Simulation summary

diamond-cubic germanium by GFN1-xTB (tight binding) -> Vickers hardness (empirical estimate) 5.076 GPa, longitudinal speed of sound in a polycrystal 4.805 km/s, transverse speed of sound in a polycrystal 2.607 km/s, elastic Debye temperature 298.6 K [measured: Knoop hardness 800 kgf/mm² (diamond, 298 K), longitudinal speed of sound 5.5 km/s (single crystal), transverse speed of sound 3.207 km/s (cubic, 0 K), Debye temperature 370 K (diamond, 0 K)]
alpha-Sn [Fd-3m] by GFN1-xTB (tight binding) -> Vickers hardness (empirical estimate) 2.585 GPa, longitudinal speed of sound in a polycrystal 3.771 km/s, transverse speed of sound in a polycrystal 1.729 km/s, elastic Debye temperature 178.3 K [measured: Debye temperature 210 K (gray, calorimetric, low-temperature limit); Sn (I41/amd): Vickers hardness 5 kgf/mm², longitudinal speed of sound 3.43 km/s, transverse speed of sound 1.67 km/s (298 K)]
zinc-blende gallium antimonide by PBE (remark: doubtful) -> Vickers hardness (empirical estimate) 4.067 GPa, longitudinal speed of sound in a polycrystal 3.903 km/s, transverse speed of sound in a polycrystal 2.255 km/s, elastic Debye temperature 239.8 K [measured: Knoop hardness 4.48 GPa (sphalerite, varies by 0.27 GPa with indenter orientation), longitudinal speed of sound 4.3 km/s, transverse speed of sound 2.52 km/s, Debye temperature 266 K (referred to 0 K)]